Calculated properties

Q: What does PBE give for wurtzite GaN (P63mc)?
A: The calculated bandgap is 1.74 eV.
Experiment gives it a band gap of 3.39 eV (2H, direct).

Task: estimate the SevenNet-0 (machine-learned potential) result for MoZrTiN$_{3}$ (molybdenum zirconium titanium nitride) (P3m1).
Answer: heat of formation -1.20 eV/atom